| Compound | Space group | System | Functional | Result |
|---|---|---|---|---|
| YNiP | P63/mmc, no. 194 | - | hybrid DFT (HSE06) | atomic volume 16.7 Å^3/atom |
| Mg2GaSi | Amm2, no. 38 | uniaxial strain ε = -2.25% along [100] | hybrid DFT (HSE06) | atomic volume 19.1 Å^3/atom |
| Mn2NiPt9 | P-3m1 | +1.6% biaxial strain in the (0001) plane | v2-sregTM | D(E) averaged from about 0.4 eV below to about 0.4 eV above E_F 0.929 states/eV per atom; spin polarisation near the Fermi level -4.98 %; highest spin moment of any atom 3.773 μB |
| KHCl2 | I4/mcm, no. 140 | - | DFT (LDA) | atomic volume 20.8 Å^3/atom |